Ru incorporated on the Ir sublattice (RuIr) in TiIrPdCu (F-43m) (on 1 of 8 sublattice sites) was studied in LDA, where its density of states within about 0.4 eV of the Fermi level equals 0.358 states/eV per atom.
Na substituting for Zr in Hf2ZrIrAu2Al3 (Amm2) (1 in 4) was studied in r2SCAN, where its substitution energy equals 2.23 eV.